Computed values

protactinium oxytribromide (C2/m, no. 12) by DFT-HSE06 => calculated bandgap energy 3.13 eV
AgIn2I3 (Pnma, no. 62), (101)-oriented surface by r2SCAN+rVV10 => VBM depth below vacuum 5.06 eV
Hf2Ti2N3 (R-3m, no. 166) by DFT-r2SCAN => atomic volume 12.0 Å3/atom
Y3Pd5 (P-62m, no. 189) by DFT-r2SCAN => density 8.23 g/cm3, decomposition energy ΔEd (compound minus competing phases) 25 meV/atom, cohesive energy of the solid 5.01 eV per atom, density of states at the Fermi energy 0.49 per eV per atom
Ti15ReS32 (Cm), (110) surface by DFT-r2SCAN (remark: may be polar) => γ_surf 0.42 J/m2
Hf2RuOs (Fm-3m, no. 225) by DFT-r2SCAN => shear modulus 119 GPa, E-modulus 303 GPa
Tb2Ni2Al (Immm, no. 71) by DFT-r2SCAN => γ (most stable face and termination) 1.05 J/m2
Co5O8 (C2/m, no. 12) by DFT-r2SCAN (remark: the magnetic order is undecided) => net magnetization 0.00 μB per atom